DFT results

With r2SCAN, we obtain for orthorhombic Ag<sub>3</sub>PTe<sub>4</sub> (space group Pmn2<sub>1</sub>) a ρ of 5.90 g cm⁻³, an energy relative to competing phases of 57 meV per atom and an energy of cohesion of 2.64 eV/atom.
Calculations on sulvanite-type Cu<sub>3</sub>TaSe<sub>4</sub> with r²SCANh yield an atomic volume of 23 Å3/atom.
With r2SCAN, we obtain for the V<sub>O</sub><sup>×</sup> defect in orthorhombic CsCuO<sub>2</sub> (space group Cmcm) (O-rich) a formation energy E<sub>f</sub> of 2.2 eV.
With r2SCAN, we obtain for monoclinic Nd<sub>2</sub>CuSnO<sub>6</sub> (space group P2<sub>1</sub>/m) (remark: 4f moments left out) a net magnetic moment μ of 0.0 μ_B/atom.
Calculations on Cs3TlBi2 (space group Ibam) with r²SCAN+rVV10 yield a bulk modulus B of 11 GPa.
With r²SCAN+rVV10, we obtain for tetragonal LiHg<sub>2</sub>AlSe<sub>4</sub> (space group I-4) a bulk modulus B of 47 GPa.
Calculations on rhombohedral La<sub>3</sub>Ir<sub>2</sub>(10-11) (space group R-3) with PBEsol yield an E<sub>vac</sub> − E<sub>F</sub> of 2.9 eV.
With r²SCAN+rVV10, we obtain for rhombohedral Sr<sub>2</sub>IrSi (space group R3m) a heat of formation of -0.6 eV/atom.
With HSE06, we obtain for G-La<sub>2</sub>Si<sub>2</sub>O<sub>7</sub> a computed energy band gap of 6.9 eV.
Calculations on Ac3P2S (space group Immm) with PBEsol yield a ρ of 7.35 g cm⁻³, an energy relative to competing phases of -6 meV per atom and a density of states at the Fermi energy of 0.28 per eV per atom.
With HSE06, we obtain for Hg6Si2O7 (space group C2/m) a computed smallest direct band-gap energy E<sub>g</sub>,dir of 2.61 eV.
Calculations on rhombohedral YCl (space group R-3m) with r²SCAN+rVV10 yield a ρ of 3.73 g cm⁻³, an energy relative to competing phases of 42 meV per atom, an energy of cohesion of 4.64 eV/atom and a density of states at the Fermi energy of 0.57 per eV per atom.